r2SCAN0 run on Fr3HCl2 (space group P-3m1), Cs substituting for Fr (next to 3 Cl and 3 H), 1 in 12 finished: calculated largest energy gap near the Fermi level = 4.524 eV, calculated E_LUMO − E_HOMO = 4.524 eV
rev-vdW-DF2 run on BaTeSe (space group Imm2), neutral barium vacancy (V_Ba) (next to 3 Se and 4 Te), simulation box of 36 atoms finished: electronic density of states near the Fermi level (within about 0.4 eV) = 0.260 states/eV per atom
DFT-r2SCAN run on Nb3Ir (space group Pm-3n), Pb substituting for Ir, 1 in 8 finished: unit-cell edge length a = 5.173 Å, mean dopant–neighbour distance over the 12 closest atoms = 2.961 Å, volume change per atom = 1.404 %
DFT-PBEsol run on Gd2CCl (space group R-3m), (11-20) slab, slab thickness = 7.3 Å finished: nearest-neighbor distance averaged over all atoms = 2.449 Å, film thickness t from the outermost nuclear positions = 5.531 Å, shortest interatomic contact = 2.272 Å
r2SCAN+D3(BJ)-ATM run on Sn3TiS6Se2 (space group P3m1), indium at the tin position (In_Sn) (site 3 of 3), substituted fraction x = 1/12 (remark: doubtful: the moment doesn't fit the electron count, so bands are partly filled on this k-mesh) finished: calculated largest energy gap near the Fermi level = 0.314 eV, calculated E_LUMO − E_HOMO = 0.000 eV
HISS run on FeTa (space group Pm-3m), (110) slab, slab thickness = 10.7 Å finished: electronic density of states near the Fermi level (within about 0.2 eV) = 0.425 states/eV per atom, spin polarisation in the vicinity of the Fermi level = 11.01 %, largest on-site spin moment = 2.436 μ_B
DFT-r2SCAN run on Ni3PtGeSi3 (space group R3), arsenic at the germanium position (As_Ge), substituted fraction x = 1/4 (remark: doubtful: the average over energy may be far from the value at the Fermi level itself, and can even change the other way) finished: electronic density of states near the Fermi level (within about 0.4 eV) = 0.372 states/eV per atom
DFT-PBEsol run on MgPtIn (space group I4mm), (110) surface, 14.7 Å film finished: electronic density of states near the Fermi level (within about 0.2 eV) = 0.359 states/eV per atom
DFT-PBEsol run on GaAgMgSe3 (space group Cm) finished: polycrystalline shear modulus in the Voigt-Reuss-Hill approximation = 15.03 GPa, polycrystalline Young's modulus (Hill) = 41.27 GPa, Poisson's ratio (Hill) = 0.373
PET-MAD-S 1.6+D3(BJ) (machine-learned potential) run on ordered In0.5Ga0.5Se (space group Pmma) finished: polycrystalline shear modulus in the Voigt-Reuss-Hill approximation = 15.38 GPa, polycrystalline Young's modulus (Hill) = 39.49 GPa, Poisson's ratio (Hill) = 0.284
DFT-r2SCAN run on Mg4IrPtSi2 (space group P-6m2) finished: formation enthalpy = -0.68 eV atom⁻¹
HISS run on IrNdSi3 (space group I4mm) finished: magnetic moment per atom = 0.60 μB/atom
ωB97X run on Ta2Ba4O9 (space group P63/m), hydrogen at the oxygen position (H_O) (5-fold site), substituted fraction x = 1/18 finished: calculated E_LUMO − E_HOMO = 5.593 eV, net magnetic moment of the simulation cell (spin only) = 1 μ_B, largest on-site spin moment = 0.274 μ_B
DFT-r2SCAN run on Nb3HfO6 (space group R-3), lanthanum at the hafnium position (La_Hf), substituted fraction x = 1/4 finished: unit-cell edge length a = 8.288 Å, unit-cell parameter c = 14.48 Å, mean dopant–neighbour distance over the 6 closest atoms = 2.341 Å, volume change per atom = 2.843 %
DFT-r2SCAN run on NbTi5C2N4 (space group P3m1), neutral titanium vacancy (V_Ti) (site 4 of 5), simulation box of 48 atoms (remark: doubtful: the cells may differ in a second way, such as a distortion that only some of them made, so their differences needn't come from the stated change) finished: electronic density of states near the Fermi level (within about 0.4 eV) = 0.297 states/eV per atom
r2SCAN+D3(BJ) run on PtLa2MgO6 (space group P21/c), copper at the magnesium position (Cu_Mg), substituted fraction x = 1/4 finished: substitution energy E_sub = 5.18 eV
optB86b-vdW run on Pt2La2Ge3 (space group P21/m), yttrium at the lanthanum position (Y_La) (9-fold site), substituted fraction x = 1/8 finished: electronic density of states near the Fermi level (within about 0.4 eV) = 0.430 states/eV per atom
DFT-HSE06 run on Ni3Ti5 (space group P4/mmm), manganese at the titanium position (Mn_Ti) (14-fold site), substituted fraction x = 1/20 finished: electronic density of states near the Fermi level (within about 0.4 eV) = 0.646 states/eV per atom
DFT-HSE06 run on ordered CdS0.25Se0.5Te0.25 (space group I-42m), (100) slab, slab thickness = 9.2 Å (remark: doubtful: the cell's symmetry or starting geometry may have kept it from a lower structure) finished: calculated Eg^dir = 1.103 eV
DFT-PBEsol run on VNbO5 (space group P21/m) finished: speed of sound (shear waves, polycrystal) = 3.397 km s⁻¹, Debye temperature derived from elastic moduli = 483.1 K
DFT-r2SCAN run on Ga2Co3Fe3 (space group Pmmm), platinum at the iron position (Pt_Fe) (next to 4 Fe and 4 Ga), Pt doping level: 8.33% finished: electronic density of states near the Fermi level (within about 0.4 eV) = 0.449 states/eV per atom, spin polarisation in the vicinity of the Fermi level = -27.53 %, net magnetic moment of the simulation cell (spin only) = 46.52 μ_B, largest on-site spin moment = 3.035 μ_B
PET-OMAD-S (machine-learned potential) run on SnAg2Se2Te (space group Cmc21), (010) slab, slab thickness = 3.8 Å finished: specific surface energy = 0.24 J m-2
DFT-r2SCAN run on Cu2Sb2S5, sheet finished: unit-cell edge length a = 3.816 Å, unit-cell parameter b = 6.144 Å, geometric thickness (center to center of the outermost atoms) = 5.684 Å
DFT (LDA) run on InSc4GeC2 (space group P-6m2), (11-20) slab, slab thickness = 4.9 Å (remark: doubtful) finished: electronic density of states near the Fermi level (within about 0.2 eV) = 0.424 states/eV per atom